At the HSE level, the (100) surface of BaSrMgAs2 (space group Cmc21) (6.8 Å film) shows a mean distance to the nearest neighbour of 2.808 Å, a distance between the film's outermost nuclei of 4.874 Å and a shortest distance between two atoms of 2.560 Å. According to r²SCAN, a (1 1 0)-oriented surface of Ir3Se2Te4 (space group C2/m, #12) (7.7 Å film) has a mean distance to the nearest neighbour of 2.484 Å, a distance between the film's outermost nuclei of 7.333 Å and a shortest distance between two atoms of 2.332 Å. At the r²SCAN level, a (0 1 0)-oriented surface of Sc5YS6 (space group C2/m, #12) (11.0 Å film) shows a mean distance to the nearest neighbour of 2.558 Å, a distance between the film's outermost nuclei of 9.542 Å and a shortest distance between two atoms of 2.464 Å. At the HSE level, the (110) surface of Ga2SiS (space group I-42d) (11.7 Å film) shows a mean distance to the nearest neighbour of 2.381 Å, a distance between the film's outermost nuclei of 10.78 Å and a shortest distance between two atoms of 2.345 Å.